DFT results

a pair of neutral P and Te atoms in vacuum (lowest state found, classical two-body scattering using the repulsive portion of V(R), COM collision energy) was studied in scalar-relativistic MP2 (remark: not checked against measurements), where its momentum-transfer cross section at 100 eV equals 4.34 Å², its momentum-transfer cross section at 300 eV equals 2.55 Å² and its momentum-transfer cross section at 1000 eV equals 1.31 Å².
Ga(NMe2)3 adsorbed on hydroxylated wurtzite ZnO(0001), with 5.6 bridging OH per nm² (undissociated, 0.92 molecules/nm²) was studied in ωB97M-V//r2SCAN+rVV10 (remark: not checked against measurements; the slab has an unscreened polarization field; counts from the monomer, though the vapour can be largely dimers; a bond of the surface opens), where its adsorption energy E_ads (negative = exothermic) equals -3.67 eV.
the aqueous oxidation of the Si-Si bond of SiH2(SiH3)-SiH3 (a cluster model of silicon) by H2O2 with F⁻ (multi-step oxidation pathway, 3 extra explicit waters, 1 mol L⁻¹ pre-associated etchant) was studied in B3LYP-D4/C-PCM (remark: this method missed its lab check), where its Gibbs energy change at 25 °C on going from the structure at the foot of the ωB97M-V barrier to the one at its top equals 99.4 kJ mol⁻¹.
Within transition-state theory on HSE06-D3(BJ)//r2SCAN+rVV10, H2 adsorbed on amorphous HfO2 with 6.7 OH per nm², carrying the product of MoF6 → MoF5* + F* (with one of the surface's O pulled off it and onto the Mo in the product's settled form) (1.19 nm² cell, gas at 10 Pa) (remark: not checked against measurements; one patch of a glass that a learned potential made; the precursor's own reaction is doubtful) is found to have a log10(θ) at adsorption-desorption equilibrium for the intact molecule, 250 °C, reactions ignored of -8.0.
Within PBE0-D3(BJ), gaseous Fe(CO)4(NCMe) (NCMe: acetonitrile) is found to have a minimum Fe-C distance from the central atom to a ligand of 1.761 Å, a maximum Fe-C distance between the central atom and its ligands of 1.790 Å, a R(Fe-N), central atom-ligand of 1.922 Å, an IAO atomic charge at the Fe centre of 0.56 e and an atoms-in-molecules (AIM) charge of the central Fe atom of 0.80 e.
Within r2SCAN+rVV10//rev-vdW-DF2, CH₃OH* dissociation to CH₂OH* + H* on the NiSi(111) surface exposing both Ni and Si (remark: the same calculation in rev-vdW-DF2 missed its lab check) is found to have a barrier height from the adsorbed reactant to the transition state of 1.66 eV and an apparent activation barrier, referenced to the gas-phase reactant of 0.63 eV.
Within LAK, ThCr2Si2-type SrRh₂As₂ (r2SCAN-relaxed structure) is found to have a mean Fermi velocity v_F of 5.33 ×10⁵ m/s.
Within r²SCAN, an O atom (neighbours Ga at 1.82 Å (which has 4 O), In at 2.21 Å (4 O), In at 2.24 Å (6 O); 4.9 Å from the defect) at an O vacancy holding one H (charge 0; as H on metal; the missing O was bonded to 1 In and 2 Ga; nearest metals Ga at 1.9 Å, Ga at 1.9 Å, Zn at 3.0 Å, Ga at 3.1 Å and Ga at 3.2 Å) in amorphous In-Ga-Zn oxide (In:Ga:Zn = 1:2:1) (remark: a learned potential made the glass; this form is never the stable one in HSE06) is found to have a s-projected atomic spin population (PAW sphere) of 0.007 electrons and an on-site p spin magnetisation within the PAW radius of 0.047 electrons.